Calculated properties

Compound & Space group & System & Theory & Remark & Result \\
\hline
CuAuBi$_3$ intermetallic & P2$_1$/m, monoclinic & - & HSE06 & doubtful & electronic DOS in a window of about ±0.2 eV centered on the Fermi energy 0.387 states/eV per atom \\
CdAg$_2$SiSe$_3$Te & Cm, monoclinic & (100) biaxial strain, ε = +3% & r²SCAN & - & wavenumber of the lowest-lying optical phonon at the Brillouin zone centre (negative if imaginary) 27.53 cm-1 \\
ZnMgCd$_4$Se$_5$Te & Cm, monoclinic & (001) biaxial strain, ε = -2% & r²SCAN & - & calculated lowest direct bandgap 1.181 eV \\
ZrPd2Cd & Fm-3m & - & MS2 & - & electronic DOS in a window of about ±0.2 eV centered on the Fermi energy 0.611 states/eV per atom; mean magnitude of the group velocity on the Fermi surface 5.169 10⁵ m/s \\
Pb$_2$NH & P$\bar{3}$m1, trigonal & - & vdW-DF2 & - & volume 21 Å³/atom \\
Heusler GaNi$_2$Ti & Fm$\bar{3}$m, cubic & - & MS-B86bl & - & electronic DOS in a window of about ±0.2 eV centered on the Fermi energy 0.795 states/eV per atom; mean magnitude of the group velocity on the Fermi surface 2.984 10⁵ m/s \\
Ti3NbMoAl & I4/mmm & - & PET-MAD-S 1.6 (machine-learned potential) & - & formation energy from the elements -0.2 eV/atom \\
Mo$_3$Cu intermetallic & Immm, orthorhombic & - & EAM (force field) & doubtful: it relaxed to a cell whose proportions differ from the given one's by over 8% & wavenumber of the lowest-lying optical phonon at the Brillouin zone centre (negative if imaginary) 143.8 cm-1 \\
CaHN & Ama2, orthorhombic & - & PBEsol & - & volume 11 Å³/atom \\
potassium chromium oxide KCrO$_2$ & Cmcm, orthorhombic & - & PBEsol+U & - & magnetization M 0.0 μB/atom \\
ordered Cd$_{0.5}$Zn$_{0.5}$S & P3m1, trigonal & (0001) biaxial strain, ε = +1% & MACE-MPA-0 (machine-learned potential) & - & volume 23 Å³/atom \\
ordered Bi$_2$Se$_{0.5}$Te$_{2.5}$ & R$\bar{3}$m, rhombohedral & uniaxial [1$\bar{1}$00] strain of -1.6% & r²SCAN+rVV10 & - & wavenumber of the lowest-lying optical phonon at the Brillouin zone centre (negative if imaginary) 14.66 cm-1 \\
magnesium lanthanum nickel silicide MgLaNi$_2$Si$_2$ & P$\bar{3}$m1, trigonal & - & r²SCAN & doubtful & ρ$_{ph}$(300 K) in the ab plane 32.71 uOhm cm; c-axis resistivity due to electron-phonon scattering at 300 K 74.91 uOhm cm; λ 0.861; conduction-electron mean free path at 300 K 3.731 nm \\
GaHg$_2$CuTe$_3$S & Cm, monoclinic & (001) biaxial strain, ε = +3.6% & r²SCAN & - & strain energy 11.07 meV atom⁻¹; average in-plane stress (σ$_{xx}$ + σ$_{yy}$)/2 (tensile > 0) 1.638 GPa \\
ordered Sn$_{0.5}$Si$_{0.5}$S$_2$ & I$\bar{4}$, tetragonal & - & mTASK & - & average electron effective mass 1.24 m₀ \\
In$_2$NP & R3m, rhombohedral & - & LDA & - & formation energy from the elements 0.0 eV/atom \\
strontium silver palladium silicide SrAgPdSi$_2$ & I$\bar{4}$m2, tetragonal & - & PBEsol & - & wavenumber of the lowest-lying optical phonon at the Brillouin zone centre (negative if imaginary) 89.57 cm-1; ρ$_{ph}$(300 K) in the ab plane 19.55 uOhm cm; c-axis resistivity due to electron-phonon scattering at 300 K 10.97 uOhm cm; λ 0.391; conduction-electron mean free path at 300 K 8.443 nm \\
PbHfGe$_2$O$_8$ & Pmmm, orthorhombic & keeping the HfSnGe$_2$O$_8$ lattice & HSE06 & - & calculated lowest direct bandgap 2.569 eV \\
Sr2OIBr & #46 & +0.75% biaxial strain in the (100) plane & r²SCANh & - & calculated E$_g$ 4.7 eV \\
NaCaBi intermetallic & F$\bar{4}$3m, cubic & - & SCAN & - & orientationally averaged effective hole mass (harmonic average) 1.516 m₀ \\
Ge$_3$C & P$\bar{3}$m1, trigonal & keeping the Si$_3$C lattice & r²SCAN & without LO-TO splitting & highest phonon wavenumber at q = 0 (without LO–TO splitting) 729 cm-1 \\
scandium gallium aluminum nitride ScGaAl$_2$N$_4$ & R3m, rhombohedral & (0001) biaxial strain, ε = +0.75% & LDA & - & strain energy 1.531 meV atom⁻¹; average in-plane stress (σ$_{xx}$ + σ$_{yy}$)/2 (tensile > 0) 3.005 GPa \\
GaIn$_5$As$_3$P$_3$ & P3m1, trigonal & - & PBEsol & - & volume 26 Å³/atom \\
Al$_5$N$_2$P$_2$Sb & R3m, rhombohedral & keeping the Ga$_5$N$_2$P$_2$Sb lattice & r²SCAN+SOC & - & calculated E$_g$ 0.0 eV \\